Calculated properties

## hexagonal TaCoSi (P-62m)
r2SCAN+rVV10 results
electric field gradient V_zz at the Ta site: 6.84 10²¹ V/m²
Ta quadrupolar asymmetry parameter η_Q: 0.47
highest ¹⁸¹Ta NQR frequency: 109.78 MHz
C_Q(¹⁸¹Ta): 524.20 MHz

## tetragonal Ta₄PTe₄ (P4/mcc), element: Ta
DFT (PBEsol) results
electric field gradient V_zz at the Ta site: 22.73 10²¹ V/m²
Ta quadrupolar asymmetry parameter η_Q: 0.22
C_Q(¹⁸¹Ta): 1741.9 MHz
highest ¹⁸¹Ta NQR frequency: 371.5 MHz

## orthorhombic TaPt₂ (Cmcm), element: Ta
r2SCAN+rVV10 results
electric field gradient V_zz at the Ta site: -8.39 10²¹ V/m²
Ta quadrupolar asymmetry parameter η_Q: 0.00
C_Q(¹⁸¹Ta): 643.24 MHz
highest ¹⁸¹Ta NQR frequency: 137.84 MHz